Q: What does r²SCAN+rVV10 give for Sr2Mg2Bi3 (#12)?
A: The energy of formation is -0.82 eV per atom.

Task: estimate the r²SCAN result for FePd5 (Cmmm).
Answer: energy of formation -0.14 eV per atom

In experiments on KCl (Fm-3m), the formation enthalpy is -104.4 kcal/mol (from solid metal and gaseous halogen).
Q: What does r²SCAN+rVV10 give for rock salt muriate of potash?
A: The energy of formation is -2.29 eV per atom.

Task: estimate the HSE06 result for Mg2NbN3 (#15).
Answer: energy of formation -1.10 eV per atom

Q: What does r²SCAN give for TaV3C (#12)?
A: The energy of formation is -0.29 eV per atom.

Task: estimate the HSE06 result for OsSbS (#14).
Answer: energy of formation -0.39 eV per atom

Q: What does r²SCAN give for Y17MnZr6O36 (#1)?
A: The energy of formation is -3.65 eV per atom.

Q: What does r²SCAN give for CaNi (R-3m)?
A: The energy of formation is -0.11 eV per atom.